Computed values

We ran rev-vdW-DF2 on SiMoN2H4 [Amm2] and found that its computed band gap is 1.41 eV.
We ran GLLB-SC on a sheet of WS$_2$ (tungsten disulfide) (ε$_{biax}$ = +1% in plane) and found that its computed smallest direct gap is 2.413 eV.
We ran PBE+D3(BJ) on InGa2Al2As5 [I-4m2] (+1% biaxial strain in the (001) plane) and found that its volume is 24.2 Å³/atom.
When Co4NiSi10 [R-3m] (+2.4% biaxial strain in the (10-10) plane) is calculated with DFT-PBEsol, the density of states within about 0.4 eV of the Fermi level is 0.284 states/eV per atom.
We ran DFT-PBEsol on HfTiO2 [R-3m] (at 10 GPa) and found that its computed band gap is 0.00 eV.
When Sn2Al5 [I4/mmm] is calculated with r2SCAN+rVV10, the density of states within about 0.2 eV of the Fermi level is 0.411 states/eV per atom.
Experiment gives Si0.5Ge0.5 (alloy, amorphous) an optical gap of 1.45 eV (film, hydrogenated a-Si,Ge:H, about 50 at.% Ge, glow discharge, Tauc plot). We ran DFT-r2SCAN on SiGe [Imm2] (uniaxially strained by +1.6% along [100]) and found that its computed band gap is 0.46 eV.
We ran DFT-PBEsol on Co2InGe [Fm-3m] and found that its density of states within about 0.2 eV of the Fermi level is 0.456 states/eV per atom, its mean Fermi velocity is 4.474 10⁵ m/s, its spin polarisation near the Fermi level is 15.78 % and its largest spin moment on one atom is 0.675 μB.
We ran DFT-r2SCAN on TiWAl4 [Amm2] (remark: doubtful: it includes the strain energy of another functional's geometry) and found that its formation energy is -0.26 eV/atom.
When In$_4$Se$_3$S [Cm] is calculated with r2SCAN+rVV10 (remark: doubtful: it includes the strain energy of another functional's geometry), the formation energy is -0.67 eV/atom.
We ran SevenNet-0 (machine-learned potential) on Sr2TiN2F2 [I4/mmm] and found that its elastic constant C44 is 22.74 GPa, its Poisson's ratio (Hill average) is 0.297, its longitudinal speed of sound in a polycrystal is 5.567 km/s, its transverse speed of sound in a polycrystal is 2.990 km/s and its elastic Debye temperature is 402.6 K.
We ran EAM (force field) on FeCo$_2$Ni [P4mm] and found that its bulk modulus is 161 GPa.
When TaAl$_5$ [R$\bar{3}$c] (uniaxially strained by +0.75% along [0001]) is calculated with EAM (force field) (remark: doubtful: it relaxed to a cell whose proportions differ from the given one's by over 8%), the volume is 16.9 Å³/atom.
When PdPtAu$_2$ [P$\bar{6}$m2] is calculated with DFT-PBE, the formation energy is 0.00 eV/atom.
We ran DFT-r2SCAN on Y$_3$GaN$_4$ [R$\bar{3}$m] (at the lattice parameters of Y$_3$ScN$_4$) and found that its mean distance to the nearest neighbour is 2.384 Å and its mean distance from the Ga site to its 6 nearest neighbours is 2.299 Å.
When tetragonal zirconia (strained +1.12% in shear between [110] and [001]) is calculated with DFT-PBE (remark: doubtful), the hole mass (harmonic mean over directions) is 1.472 m_e.
We ran DFT (LDA) on In$_2$AlP$_3$ [P3m1] and found that its computed smallest direct gap is 0.847 eV.
We ran Vashishta (force field) on 10H-silicon carbide [P3m1] (uniaxially strained by -2% along [0001]) and found that its energy relative to the unstrained cell is 4.060 meV/atom and its uniaxial stress, positive in tension is -6.152 GPa.
We ran HSE06@PBE on Ga3Al4P2As5 [Cm] (-2% biaxial strain in the (010) plane) and found that its computed smallest direct gap is 2.137 eV.
We ran DFT-PBE on Co$_{12}$Ni$_{10}$InSi$_6$ [F$\bar{4}$3m] and found that its formation energy is -0.14 eV/atom.
We ran PBE0 on TiSi3C4 [P-4m2] and found that its computed smallest direct gap is 2.925 eV.
We ran DFT-PBE on Pr$_2$Ni$_3$Ga$_7$Si$_2$ [Cmcm] and found that its volume is 16.8 Å³/atom.
When SnSi$_5$ [P2$_1$/m] ((001)-plane biaxial strain: -1%) is calculated with DFT-r2SCAN, the energy relative to the unstrained cell is 2.586 meV/atom and the mean in-plane stress, positive in tension is -1.900 GPa.
We ran vdW-DF-cx on WReTe$_4$ [P$\bar{6}$m2] and found that its density of states within about 0.2 eV of the Fermi level is 0.599 states/eV per atom.